First-principles data

Ag2TiF6 in P42/mnm, F_i by r²SCAN with HSE06 band edges (remark: further charges may be stable; Its formation energy is below zero at every Fermi level, so either the crystal takes up this defect in bulk, or a competing phase that would limit it isn't listed) → luminescence band width at 300 K for capture of an electron by the defect with charge 0 0.61 eV
Ba2CaTeO6 in Fm-3m, Ba vacancy by r²SCAN with HSE06 band edges (remark: further charges may be stable) → luminescence band width at 300 K for capture of an electron by the defect with charge -1 0.63 eV
spinel Y2MgS4 in Fd-3m, Zr_Y by r²SCAN with HSE06 band edges (remark: further charges may be stable) → emission FWHM at 300 K for hole capture in charge state 0 0.35 eV
monoclinic Dy2O3 in C2/m, interstitial Dy by r²SCAN with HSE06 band edges (remark: further charges may be stable) → emission FWHM at 300 K for hole capture in charge state +2 0.49 eV
BaTi4O9 in Pmmn, Mn_Ti, at (0.25, 0.63, 0.25) on a 4e lattice site by r²SCAN with HSE06 band edges (remark: further charges may be stable) → emission FWHM at 300 K for hole capture in charge state -1 0.70 eV
Zr3O3N2 in Cm, N_i by r²SCAN with HSE06 band edges (remark: further charges may be stable) → luminescence band width at 300 K for capture of an electron by the defect with charge 0 0.69 eV
Ba4TiSb4 in P42/nmc, O_Sb by r²SCAN+rVV10 with HSE06 band edges → emission FWHM at 300 K for hole capture in charge state 0 0.20 eV
cubic ZnS, N_S by HSE06 (remark: further charges may be stable) → luminescence band width at 300 K for capture of an electron by the defect with charge 0 0.40 eV